Simulation summary

With PBE+D3(BJ), we obtain for Be3MgO4 (#121) an E_f of -2.7 eV/atom.

Calculations on Sc4Ir7Co (#12) with MACE-MPA-0 (machine-learned potential) yield an E_f of -0.7 eV/atom.